one In atom on a free-standing graphene membrane with a F-terminated nanopore made by removing one six-membered ring, with 6 rim atoms bearing one F each by HSE06+rVV10 on r2SCAN+rVV10 geometries (remark: the same calculation in r2SCAN+rVV10 missed its lab check; a lower state that displaces an atom of the sheet isn't counted) → E_sheet + E_free atom − E_sheet+atom at the most stable site 0.96 eV, most favorable site energy, adatom on the perfect sheet as reference -0.02 eV
zinc-blende GaP (space group F-43m), vacancy of P next to interstitial H, in its lowest form at each charge by DFT-r2SCAN (remark: not checked against measurements) → lowest principal value of the force dipole tensor at defect charge q = 0 (positive when it dilates the crystal) -12.7 eV, intermediate eigenvalue of the elastic dipole tensor in charge state 0 (positive for lattice expansion) -9.5 eV, elastic dipole tensor, max. principal value (q = 0, > 0 for expansion) 2.3 eV
layer of C adatoms on the Si-terminated (10-12) surface of TaSi2, cell cross-section 1.53 nm^2 by rev-vdW-DF2 (remark: the surface itself rearranges) → surface work function at 0.7 adsorbates/nm² 4.94 eV, mean Bader charge per adsorbate at 0.7 per nm² -1.65 e, surface work function at 2.0 adsorbates/nm² 4.91 eV, mean Bader charge per adsorbate at 2.0 per nm² -1.90 e, surface work function at 3.9 adsorbates/nm² 4.97 eV, mean Bader charge per adsorbate at 3.9 per nm² -2.02 e
InGaZnO4 (amorphous, quench rate = 270 K/ps), O atom (bonded to 3 In; 3.24 Å from the defect) at an O vacancy (charge 0; the missing O was bonded to 1 In, 1 Ga and 2 Zn; nearest metals Ga at 1.7 Å, In at 1.8 Å, Zn at 2.5 Å, Zn at 2.6 Å and Ga at 3.4 Å) by DFT-r2SCAN (remark: not checked against measurements; a learned potential made the glass; with the core hole its sign may differ) → O 1s XPS binding energy shift (initial-state approximation) referenced to the mean of all O sites in the defect-free film -0.75 eV, ΔEB(O 1s, initial state) with respect to the same site in the defect-free cell -0.13 eV
Si(100)-(2×1), with one NH2 and one H on each dimer, and every NH2 on the same side of the row, band of the Si-H stretch of SiH bonded to three Si (2 modes per cell) at the reacting site after the step N-H* + MoO2Cl2 → N-MoO2Cl* + HCl, 1.2 nm² cell by r2SCAN+rVV10 (remark: the product may have lower forms) → average length of the bonds undergoing the stretching vibration 1.492 angstrom, interatomic force constant along the bond axis, from the Cartesian Hessian 16.1 eV/Å²
a shorted capacitor of polar (Pca21) HfO2 (001) between C-ended TaC(111) electrodes, 8 cation planes thick, rock-salt TaC strained to fit the film, single domain, polarization counted from cubic fluorite, at the interface that the polarization points toward by r2SCAN+rVV10 (remark: not checked against measurements; an electrode reconstructed; an interface reacted; the film reconstructed here) → interface distance d from the film's terminal cations to the electrode's first atomic layer 1.90 angstrom, buckling of the first electrode layer 0.38 angstrom, area-normalized Bader charge of the adjacent half-electrode -2.40 e/nm², average atoms-in-molecules (AIM) charge q(O) of the film's outermost oxygen -1.25 e, z(outermost O) − z(outermost cations) in the film (z pointing outward) 0.74 angstrom
non-defect Si–Si bond near the interface of Si(001) covered by SiO2, 0.2 Å into the amorphous SiO2 from interface 2, total charge 0, reaction: Si-Si + HF → Si-F + H-Si by HISS (remark: one path at one site in one model; more than one step, with one saddle converged; not checked against measurements) → forward activation energy 1.10 eV, reverse energy barrier 2.33 eV
bare Mo(110), O atom (in C5O5W; bonded to C; one of 2 alike) of the adsorbed product of the step W(CO)6 → W(CO)5* + CO*, coverage 0.89 per nm² by r2SCAN+rVV10 (remark: the product may have lower forms) → O–C bond length 1.14 angstrom, perpendicular height above the outermost heavy atom of the adsorbate-free substrate 3.9 angstrom
gas-phase reaction In(C5Me5) → In + C5Me5 by PBE0-D3(BJ) → In-L bond length in the reactant (L = leaving ligand, bound through C) 2.586 angstrom, overall Wiberg-Mayer bond order between the leaving ligand and the rest of the complex 1.14, q_Bader(LG), reactant (LG = leaving group) -0.50 e, De (frozen fragment geometries) 315 kJ/mol
free-standing HfO2 slab (parent phase: polar orthorhombic Pca21, orientation: (011), cation layers: 8), polarization along c, HF adsorbed on both sides, 3 per side per 37 Å² surface cell by r2SCAN+rVV10 (remark: not checked against measurements; includes the effect of the field from its faces' net charge; rough, as the bare film leaves this phase) → E_ads per HF on the clean slab (negative if exothermic) -1.891 eV
tetragonal zirconia, yttrium incorporated on the zirconium sublattice, optimal growth conditions for doping, Y at -8.47 eV and Zr at -8.96 eV on a chemical-potential scale where the pure elements are 0 by r2SCAN with HSE06 band edges (remark: not checked against measurements) → defect formation energy of the -1 charge state for EF at the valence band edge 2.95 eV, ΔHf (EF = E_VBM + Eg/2) 0.09 eV
Al_Hf–V_O pair at the 180° domain wall lying in the (100) plane of the polar o-phase (Pca2₁) of HfO2, no sign change of the tetragonal X2⁻ mode, polar layers in register, net charge +1, defect at fractional positions (0, 0, 0) and (0.25, -0.25, -0.25) of the nonpolar parent, O site with CN = 3, wall area 51 Å² per defect, wall migration by the shift-inside path (O stays in its cation tetrahedron) by LDA on r2SCAN+rVV10 geometries (remark: not checked against measurements; depends on the cell's width) → domain-wall motion barrier without the defect, for the same wall area 0.316 eV
the reaction TiI2* → TiI* + I* on Al-terminated Al3Ti(110) by harmonic transition-state theory on RPBE//rev-vdW-DF2 (remark: the program warned about an electronic state) → log10 of the rate constant of the forward reaction in s⁻¹ at 200 °C 5.9, log10 of the rate constant of the forward reaction in s⁻¹ at 300 °C 7.0, log10 of the rate constant of the forward reaction in s⁻¹ at 400 °C 7.8, log10(k_rev/s⁻¹) at 300 °C, per site at unit coverages 10.0
α-cristobalite SiO2(101) terminated by 4.9 non-geminal single silanol groups per nm², reaction O-SiMe3* + ZnEt2 → O-ZnEt* + SiMe3Et (inhibitor's displacement; following O-H* + SiMe3(NMe2) → O-SiMe3* + HNMe2; the grafted Si is bonded to one O of the surface), periodic surface cell, 1.63 nm² by rev-vdW-DF2//r2SCAN+rVV10 (remark: not checked against measurements) → adsorption energy prior to reaction, negative for binding -0.58 eV, ΔE_rxn from the separated reactants to the separated products 0.17 eV, energy of the adsorbed products relative to the separated reactants, before desorption -0.30 eV, ΔE_des of the gaseous product 0.47 eV
O-deficient, Ba-doped monoclinic Hf0.5Zr0.5O2 (P21/c), 9.38% of cation sites holding Ba and 4.69% of O sites empty for charge neutrality, fully relaxed Zr15Hf14Ba3O61 supercell, one special quasi-random structure by r2SCAN+rVV10 (remark: not checked against measurements; a more distorted form of the stress-free polar phase is lower) → relative energy (polar Pca2_1 phase = 0) -21.7 meV per formula unit
dissociation of gaseous Rh(CO)4⁻ into Rh(CO)3⁻ and CO by ωB97M-V//ωB97X-D3(BJ) (remark: not checked against measurements) → dissociation energy (T = 0 K) 1.23 eV